Calculated properties

DD-RSH-CAM run on β-silicon nitride (#176), substitutional calcium impurity at the silicon site (CaSi) finished: transition level above valence band (0/-1) = 1.73 eV, transition level below conduction band (0/-1) = 5.15 eV, transition level above valence band (-1/-2) = 2.43 eV, transition level below conduction band (-1/-2) = 4.45 eV
HSE06 on r²SCAN geometries run on amorphous InGaZnO4 quenched at 270 K/ps, Zn atom (bonded to 5 O at 1.95 to 2.43 Å), undefected host, quenched structure no. 4 (remark: such values missed their lab check; a learned potential made the glass) finished: quadrupole coupling C_Q of ⁶⁷Zn = -22.4 MHz
harmonic transition-state theory on rev-vdW-DF2 run on RuH(PF2)(PF3)* → RuH(PF3)* + PF2* on Ru(0001) (remark: this method missed its lab check on barriers; the barrier may be too low, as DFT didn't follow the whole path; an earlier saddle may be higher) finished: log10 of the forward rate constant in s⁻¹ (200 °C) = 5.5, log10 of the forward rate constant in s⁻¹ (300 °C) = 6.8, log10 of the forward rate constant in s⁻¹ (400 °C) = 7.7
transition-state theory on rev-vdW-DF2//r²SCAN+rVV10 run on amorphous HfO2 with 6.7 OH per nm², reaction C5H13O3Si* + H2 → C5H14O3Si + H* at a full inhibitor layer of trimethoxy(propyl)silane (bound by Si(nPr)(OMe)3 + H* → SiC5H13O2* + CH4O; 2.5 per nm²), 1.19 nm² cell, gas at 10 Pa (remark: r2SCAN+rVV10 missed its lab check on layers' densities and losses; a higher saddle may lie on the way; an approximate top, which may be no true saddle; an unconfirmed saddle; one patch of a glass that a learned potential made; the loss may only thin the layer; the reference surface relaxed to a lower form; the saddle may be that of another motion; with estimated vibrations) finished: log10 of the net rate per site in s⁻¹, ignoring competing reactions (150 °C) = -18.4, log10 of the net rate per site in s⁻¹, ignoring competing reactions (250 °C) = -13.3, log10 of the net rate per site in s⁻¹, ignoring competing reactions (350 °C) = -10.6, log10 of the net rate per site in s⁻¹, ignoring competing reactions (450 °C) = -8.7
ωB97M-V//r²SCAN+rVV10 run on amorphous SiO2 surface with an OH density of 4.1 nm⁻², tetrakis(dimethylamido)hafnium adsorbed on a full inhibitor layer of 2,2,6,6-tetramethyl-3,5-heptanedione (enol) (bound by Hthd + OH* → C11H19O2* + H2O; 1.4 per nm²), less one molecule per cell,, supercell area of 1.45 nm² (remark: not checked against measurements; one patch of a glass that a learned potential made; the slab has a lower form) finished: molecular adsorption energy (negative if bound) = -1.31 eV
CCSD(T) with measured sublimation enthalpies run on balanced reaction MoBr4(g) + 2 CH3CH2OH(g) ⟶ Mo(s) + 4 HBr(g) + 2 CH3CHO(g) finished: reaction enthalpy at 298 K = 1.31 eV
r²SCAN+rVV10 run on H-covered Si(110), reaction SiH3(g) + H* → SiH4(g) (abstraction by a radical) at a surface Si atom, surface supercell of 1.25 nm² (remark: the surface has already gained unpaired spins) finished: zero-point correction to the adsorption energy before reaction = 0.07 eV
r²SCAN+rVV10 run on unsupported (011) nanosheet comprising 8 cationic layers of orthorhombic Pbcn-ZrO2, Miller indices referred to a 5.0 × 5.6 × 5.2 Å cell, 3 H2O adsorbed per 38 Å² surface cell on each side (remark: not checked against measurements) finished: energy of the crystal that it was cut from relative to the bulk monoclinic (P21/c) phase = 142.5 meV per cation